DFT results

r2SCAN meta-GGA gives IrSi [Pnma] (MnP-type structure, axes b < a < c, in shear on (100) along [010], other stresses relaxed) a distance between the Ir-Si neighbours that the load stretches most (at 14% shear strain) of 2.924 Å and a distance between the Ir-Si neighbours that the load stretches most (at 17.5% shear strain) of 3.055 Å.